Simulation summary

gas-phase reaction AlMe2(SiCl3) → AlMe2 + SiCl3 / ωB97M-V//PBE0-D3(BJ) (remark: not checked against measurements) / bond strength as the dissociation enthalpy at T = 298 K: 316.7 kJ mol⁻¹ / Gibbs free energy of reaction at 298 K and 1 bar: 272 kJ mol⁻¹ / Gibbs free energy of reaction at 500 K and 1 bar: 239 kJ mol⁻¹ / Gibbs free energy of reaction at 700 K and 1 bar: 206 kJ mol⁻¹
β-Si3N4(0001) surface with OH and NH densities of 6.0 and 6.0 nm⁻², respectively, reaction N-H* + Hf(NMe2)4 → N-Hf(NMe2)3* + HNMe2 (Hf(NMe2)4 = tetrakis(dimethylamido)hafnium) at a full inhibitor layer of (dimethylamino)trimethylsilane (bound by SiMe3(NMe2) + H* → SiC3H9* + C2H7N; 2.0 per nm²), surface cell area 1.50 nm² / HSE06-D3(BJ)//r2SCAN+rVV10 (remark: not checked against measurements; from a constrained structure, not a true saddle; the slab has a lower form) / transition-state energy relative to the separated reactants: 5.29 eV / barrier height measured from the adsorbed state: 5.88 eV / transition-state energy difference between the inhibited and uninhibited surfaces (inhibited − uninhibited, each at its best site): 5.62 eV
W at the Σ11 (113)[1-10] symmetric tilt grain boundary in bcc Mo, substituting for Mo 3.1 Å from the boundary plane, one solute atom per 0.99 nm² / r2SCAN (remark: this method missed its lab check) / solute segregation energy, referenced to a substitutional site in bulk Mo (negative values favour segregation): 0.01 eV
alpha-quartz SiO2 (space group P3221), interstitial Li, net spin 0 μB at charge +1 and 1 μB at charge 0 / r2SCAN (remark: one charge is never the lowest (negative U); this method missed its lab check) / (1+/0) defect level above the top of the valence band: 6.48 eV / donor ionization energy (1+/0): 0.13 eV
an extra La atom in hydrogenated amorphous silicon nitride (SiN:H) with 20% H, charge +3, Fermi level at mid-gap, mean over cells' lowest sites / r2SCAN (remark: not checked against measurements; the glass is a bond-switching model; the guest binds to a flaw of the glass in some cells) / heat of solution relative to bulk La: -0.37 eV / solution energy with a gas-phase La atom as reference: -4.30 eV
dissociation of adsorbed Al(CH2CHCH2) into Al* and CH2CHCH2* on Al/Ir-terminated IrAl(110) / RPBE//rev-vdW-DF2 / intrinsic activation energy of the surface step, from the adsorbed reactant: 0.87 eV
rutile (TiO2), substitutional Ag on the Ti site (AgTi) / HSE06 (remark: less sure for a partly filled d or f shell; the host's gap is unsure) / (1−/2−) defect level above the top of the valence band: 1.22 eV / (1−/2−) defect level below the bottom of the conduction band: 2.19 eV / (2−/3−) defect level above the top of the valence band: 1.82 eV / (2−/3−) defect level below the bottom of the conduction band: 1.58 eV
In-Ga-Zn oxide (amorphous, 5:1:3 metal atomic ratio), In atom (bonded to 6 O; 3.84 Å from the defect) at interstitial H (charge -1; as H on metal; nearest metals In at 1.8 Å, Zn at 1.9 Å, In at 2.7 Å, Zn at 2.8 Å and Zn at 3.6 Å) / LAK on r2SCAN geometries (remark: such values missed their lab check, which had only other elements; a learned potential made the glass; usually not the lowest form at this charge) / ¹¹⁵In quadrupole coupling C_Q (eQV_zz/h): 244 MHz